gaseous IrHF3, name: trifluorohydridoiridium by r2SCAN-D4//ωB97X-D3(BJ) -> electronic energy of the quartet relative to the doublet -0.01 eV
InP, antimony-on-indium substitution by DD-RSH-CAM -> highest stable charge 2 e, lowest stable charge 0.00 e